1. breaking of the silicon-silicon bond in SiH(SiH3)2-SiH3 (a molecular model of silicon) by the OH⁻ ion in water, with 3 extra explicit water molecules and 1 M etchant, via an associative route: r²SCAN-D4/SMD//B3LYP-D4 (remark: this method missed its lab check) Gibbs energy barrier at 25 °C (largest rise from the reactants or any minimum reached first) 58.8 kJ/mol, log10 of the Eyring rate per bond in s⁻¹ (25 °C, 1 mol/L of etchant) 2.5
2. silanol-terminated SiO2 (α-cristobalite, (101) face) with 4.9 single ≡Si–OH sites per nm², C atom (in C7H9O3Ru; bonded to H, 2 C and Ru; one of 2 alike) of the adsorbed product of the step O-Ru(EtCp)* + O3 → O-Ru(EtCpO3)* (earlier: Ru(EtCp)(dmpd) binds at O-H and loses dmpd as Hdmpd; dmpd = 2,4-dimethylpentadienyl), adsorbed at a surface density of 0.61 × 10¹⁴ per cm²: r²SCAN+rVV10 (remark: the product may have lower forms) bond length C-H 1.08 Å, shortest bond length C-C 1.42 Å, longest bond length C-C 1.51 Å, bond length C-Ru 2.14 Å, height above the adsorbate-free surface's top heavy atom 2.1 Å
3. β-Si3N4(0001) covered with NH2 (6.0 nm⁻²) and NH (6.0 nm⁻²), band of the C-C stretch of CH bonded to two C and Ru (mixed with the bend of CH bonded to two C and Ru; 2 modes per cell) at the reacting site after the step N-H* + Ru(EtCp)(dmpd) → N-Ru(EtCp)* + Hdmpd (dmpd = 2,4-dimethylpentadienyl), supercell cross-section 1.5 nm²: rev-vdW-DF2 (remark: the product may have lower forms) mean length of the stretching bonds 1.442 Å
4. TiN (titanium nitride) in #225, fully relaxed (111)[1-10] shear deformation: RPBE (remark: not checked against measurements; in r2SCAN an instability sets in before the peak) engineering shear strain at the peak stress 24.5 %
5. 4H-silicon carbide, Ti_Si–C_i, 4H polytype, charge -1, spin 1/2, on the quasi-cubic site of Si, about Cs symmetry, nucleus: Si with 4 C at 1.71 to 1.87 Å, 1.71 Å from the atom with the most spin: DD-PBE0 on HSE06 geometries (remark: the isotropic part lacks core polarization) isotropic ²⁹Si hyperfine coupling a 22.3 MHz, axial ²⁹Si hyperfine coupling b (A∥ = a + 2b) 0.58 MHz
6. bare Cu(100) surface, N atom (bonded to N and O, and to Cu of the surface) of intact adsorbed N2O, adsorbed at a surface density of 0.99 × 10¹⁴ per cm²: r²SCAN on r²SCAN+rVV10 geometries (remark: at best metastable, as a reacted form is lower) Bader charge of N (ground state) 0.05 e, Bader charge of N (with the core hole, counting its charge) -0.35 e, adsorbate's gain of Bader electrons with the core hole (which overstates the charge transfer) 0.93
7. Pd segregated at the Σ7 (21-30)[0001] symmetric tilt grain boundary in hcp Ru, solute concentration at the boundary of 1 atom/0.61 nm²: RPBE (remark: only its sign in r2SCAN was checked against measurements; the host has moments that may be an artifact) Rice-Wang change in the work of separation per solute atom (negative if embrittling) (solute at its most stable site on either fracture surface) -0.66 eV
8. otherwise clean GaSb(110), reaction C2H5* + H* → C2H6(g) (recombinative desorption) at two top atoms that face each other across a trough (Ga-C2H5 and Sb-H), 1.58 nm² cell: r²SCAN+rVV10 zero-point correction to the activation barrier -0.06 eV, zero-point correction to the reaction energy (to the separated products) 0.10 eV
9. MoSi2 (molybdenum disilicide) in #139, Sb_Mo: RPBE on r²SCAN geometries (remark: not checked against measurements; may not be converged with the cell's size) solution energy (against bulk Sb and bulk Mo) 6.84 eV
10. monoclinic HfO2 in P21/c, Rh on Hf's site, charge -2, spin 1/2, about C1 symmetry, nucleus: O with 2 Hf at 2.00 to 2.09 Å and 1 Rh at 2.12 Å, 2.12 Å from the atom with the most spin: DFT-HSE06 net p spin on the atom (in its PAW sphere) 0.007 electrons
11. Ir(COD)(Cp)(ads) → Ir(cyclo[CCHCHCHCH])(COD)(ads) + H(ads) on Ir(211), cod: 1,5-cyclooctadiene: optB88-vdW//rev-vdW-DF2 (remark: this method puts whole depositions too far uphill; an adsorbate's ring lies on the surface, and has nearly left its metal) reaction energy (each species adsorbed separately) -1.29 eV
12. rutile GeO2 in P42/mnm, Sc on Ge's site, charge 0, spin 1/2, about Cs symmetry, nucleus: Ge with 6 O at 1.81 to 1.95 Å, 1.95 Å from the atom with the most spin: PBEsol on HSE06 geometries quadrupole coupling eQVzz/h of ⁷³Ge 18.4 MHz, net spin on the atom (in its Voronoi cell) -0.004 electrons
13. gaseous SbH2(OSiMe3)⁺, doublet, in loosely held pieces, cation of: dihydrido(trimethylsiloxo)antimony: ωB97X-D3(BJ) Hirshfeld charge on the Sb atom 0.79 e, Hirshfeld spin population on the Sb atom 0.86
14. single Co adatom on the Mo(110) surface whose outermost layer is one-quarter Ir: transition-state theory on r²SCAN+rVV10 (remark: not checked against measurements; the added element's arrangement is assumed) rate per path of hopping in the easiest direction (25 °C) 8.0 s⁻¹, rate per path of hopping in the easiest direction (100 °C) 1900 s⁻¹, rate per path of hopping in the easiest direction (250 °C) 960000 s⁻¹, rate per path of hopping in the easiest direction (400 °C) 3e+07 s⁻¹
15. corundum (alumina), Y_Al–V_O, charge -1, spin 1/2, about C1 symmetry, nucleus: O with 4 Al at 1.84 to 2.07 Å, 3.19 Å from the atom with the most spin: PBEsol on HSE06 geometries isotropic ¹⁷O hyperfine coupling a -52.0 MHz, axial ¹⁷O hyperfine coupling b (A∥ = a + 2b) -5.90 MHz, quadrupole coupling eQVzz/h of ¹⁷O 2.25 MHz, net spin on the atom (in its Voronoi cell) 0.054 electrons
16. reaction Ni(tmeda)Cl2* → Ni(tmeda)Cl* + Cl* on Ni/Si-terminated NiSi(111) precovered with 2.6 H per nm², 1.54 nm² cell, tmeda: tetramethylethylenediamine: harmonic transition-state theory on optB88-vdW//rev-vdW-DF2 (remark: the same calculation in rev-vdW-DF2 missed its lab check on clean surfaces' barriers; any barrier to entering the layer is left out; may be too fast, as any rise to the separated fragments isn't counted) log10 of the reaction probability per collision from the gas (300 °C, if the layer doesn't block it) 0.0
17. monoclinic zirconia, Hf_Zr–Si_Zr, charge -1, spin 1/2, about C1 symmetry, nucleus: O with 1 Si at 1.69 Å and 2 Zr at 2.15 Å, 1.69 Å from the atom with the most spin: DD-PBE0 on HSE06 geometries isotropic ¹⁷O hyperfine coupling a -30.6 MHz, axial ¹⁷O hyperfine coupling b (A∥ = a + 2b) -8.12 MHz, quadrupole coupling eQVzz/h of ¹⁷O 2.39 MHz, net spin on the atom (in its Voronoi cell) 0.048 electrons
18. AlN (aluminum nitride), Ca_Al–Ga_Al, charge 0, spin 1/2, about C1 symmetry, nucleus: N with 3 Al at 1.88 to 1.90 Å and 1 Ga at 1.91 Å, 2.85 Å from the atom with the most spin: DFT-HSE06 principal ¹⁴N hyperfine value (smallest in size) 0.01 MHz, principal ¹⁴N hyperfine value (middle in size) -0.03 MHz, principal ¹⁴N hyperfine value (largest in size) 10.7 MHz, core-polarization part of the isotropic ¹⁴N hyperfine coupling -3.45 MHz
19. initially bare tetragonal SrTiO3(001), TiO2-ended, after adsorbing 0.8 HBr per nm², 1.21 nm² cell: r²SCAN+rVV10 highest occupied level of the slab's upper half (relative to vacuum) -6.44 eV, lowest unoccupied level of the slab's upper half (relative to vacuum) -4.46 eV
20. single P atom adsorbed on monolayer 1T-ZrS2: transition-state theory on rev-vdW-DF2 with r²SCAN+rVV10's prefactor (remark: the same calculation in r2SCAN+rVV10 missed its lab check on barriers) rate per path of hopping in the easiest direction (25 °C) 5e+06 s⁻¹, rate per path of hopping in the easiest direction (100 °C) 6.6e+07 s⁻¹, rate per path of hopping in the easiest direction (250 °C) 1.3e+09 s⁻¹, rate per path of hopping in the easiest direction (400 °C) 6.5e+09 s⁻¹
21. amorphous In-Ga-O with In:Ga = 2:1, H atom (neighbours Ga at 1.57 Å (which has 3 O), In at 2.28 Å (5 O); nearest O at 2.60 and 2.72 Å) at an O vacancy holding one H (charge -1; as H on metal; the missing O was bonded to 2 In and 2 Ga; nearest metals In at 1.9 Å, Ga at 1.9 Å, Ga at 2.1 Å, In at 2.6 Å and Ga at 3.5 Å): LAK on r²SCAN geometries (remark: such values missed their lab check, which had only other elements; a learned potential made the glass; metals trap two of the electrons, and in HSE06 such forms are almost never as stable as charge +1) quadrupole coupling C_Q of ²H 0.083 MHz, field-gradient asymmetry η 0.12
22. BH3* on hfac-precovered Rh(111) (1.3 hfac/nm²), 1.57 nm² cell, hfac: hexafluoroacetylacetonate: RPBE//rev-vdW-DF2 (remark: the same calculation in rev-vdW-DF2 missed its lab check on clean surfaces; the clean surface's cell may differ in width) change in adsorption energy from the clean surface (positive if weaker) 0.03 eV
23. CdTe (cadmium telluride), Ge_Cd, most favourable atomic arrangement for each defect charge: DFT-HSE06 (remark: not checked against measurements) transition level above the valence band top at a hydrostatic volume change of -1.5% (+2/+1) 0.516 eV, transition level above the valence band top at a hydrostatic volume change of +1.5% (+2/+1) 0.534 eV, transition level above the valence band top at -2% biaxial strain in the (001) plane (+2/+1) 0.461 eV, transition level above the valence band top at +2% biaxial strain in the (001) plane (+2/+1) 0.441 eV, transition level above the valence band top at -1% strain under uniaxial stress along [110] (+2/+1) 0.482 eV, transition level above the valence band top at +1% strain under uniaxial stress along [110] (+2/+1) 0.501 eV
24. amorphous In-Ga-O with In:Ga = 1:2, Ga atom (bonded to 4 O; 2.84 Å from the defect) at interstitial H (charge +1; as a hydroxyl; nearest metals Ga at 2.4 Å, In at 2.8 Å, Ga at 2.8 Å, In at 3.0 Å and Ga at 3.1 Å): DFT-r2SCAN (remark: such values missed their lab check; a learned potential made the glass) quadrupole coupling C_Q of ⁷¹Ga 18.9 MHz, field-gradient asymmetry η 0.22
25. amorphous indium gallium zinc oxide with an atomic ratio of In:Ga:Zn = 3:1:1, In atom (bonded to 6 O; 3.41 Å from the defect) at interstitial H (charge -1; as a hydroxyl; nearest metals Zn at 2.4 Å, In at 2.6 Å, Ga at 2.6 Å, In at 2.7 Å and In at 2.9 Å): DFT-r2SCAN (remark: not checked against measurements; a learned potential made the glass; metals trap two of the electrons, and in HSE06 such forms are almost never as stable as charge +1; includes a lasting rearrangement of the glass; without the cell's charged background, about 0.2 eV higher per unit of positive charge; with the core hole its sign may differ) initial-state In 1s binding-energy shift (relative to its element's mean in the defect-free film) -0.18 eV, initial-state In 1s binding-energy shift (relative to the same atom without the defect) 0.42 eV
26. TaCl5 adsorbed on a free monolayer of WS2, coverage 0.72 per nm², intact: RPBE-D3//r²SCAN+rVV10 (remark: not checked against measurements) adsorption energy (negative if bound) -0.54 eV
27. 1:1 reaction of aqueous [MoO4]²⁻ with dissolved C7H6O3 yielding [MoO3(C7H4O3)(H2O)]²⁻, ligand, in any protonation state: salicylate: LC-ωPBE-D3(BJ)/SMD//B3LYP-D4 with no outer waters (remark: not checked against measurements, and ωB97M-V/SMD's mean absolute error on binding constants is 9.3 log units) log10 of the equilibrium constant at 25 °C -0.1
28. dimerized Ge(100) (2×1) with a monolayer of H, one on each dimer atom, O atom (in HO3; bonded to O, and to Ge of the surface) of reacted O3 (turned into HO3 (with H from the slab, on Ge)), adsorbed at a surface density of 0.78 × 10¹⁴ per cm²: r²SCAN on r²SCAN+rVV10 geometries (remark: other products may be lower; less sure, as electrons probably drifted into a level that the hole pulls down) Bader charge of O (with the core hole, counting its charge) -0.34 e, adsorbate's gain of Bader electrons with the core hole (which overstates the charge transfer) 0.38
29. amorphous In-Ga-Zn oxide (In:Ga:Zn = 1:3:6), O atom (neighbours Zn at 1.92 Å (which has 4 O), Zn at 2.00 Å (5 O), In at 2.02 Å (4 O); 2.41 Å from the defect) at an O vacancy with one H 2.9 Å away (charge -1; as H on metal; the missing O was bonded to 1 Ga and 2 Zn; the metals nearest to the vacant site are Ga at 1.5 Å, Zn at 1.7 Å, Zn at 1.8 Å, Zn at 2.7 Å and Ga at 3.3 Å): DFT-r2SCAN (remark: not checked against measurements; a learned potential made the glass; metals trap two of the electrons, and in HSE06 such forms are almost never as stable as charge +1; without the cell's charged background, about 0.2 eV higher per unit of positive charge; with the core hole its sign may differ) initial-state O 1s binding-energy shift (relative to its element's mean in the defect-free film) -0.40 eV, initial-state O 1s binding-energy shift (relative to the same atom without the defect) -0.87 eV
30. ZnO (zinc oxide) in #186, Zn vacancy at the threading screw (c-type) dislocation, pure screw, b = [0001] along its own line, minimum-energy core found, single defect in a cell 10.4 Å long along the line: HSE06 on r²SCAN geometries (remark: not checked against measurements) transition level above the bulk valence band (-1/-2, in the bulk) 0.91 eV
31. fully Cl-covered Si(111) (one terminal Cl per top Si), Al atom (in C4H10AlO; bonded to O and C, and to Cl of the surface) of reacted AlMe2(OiPr) (split into C4H10AlClO (with Cl from the slab, with no bond to the surface) and CH3 (on Si)), adsorbed at a surface density of 0.87 × 10¹⁴ per cm²: HSE06 ΔSCF on r²SCAN+rVV10 geometries (remark: not checked against measurements; other products may be lower) core-level Al 2p3/2 binding-energy shift (relative to Al bonded to O and 2 C in gaseous AlMe2(OiPr)) 0.27 eV
32. bcc Mo(110) / ThSi2-type LaSi2(100) junction, stacking from bottom to top, 26:3 coincidence cell, strain ≤ 1.4%, close-packed rows rotated by 7° from one crystal to the next: DFT-PBEsol (remark: the same calculation in r2SCAN missed its lab check; an idealized interface; a layer is distorted or partly rebuilt; a lower structure may exist) work of adhesion (between the lower Mo and the upper LaSi2) 3.04 J/m²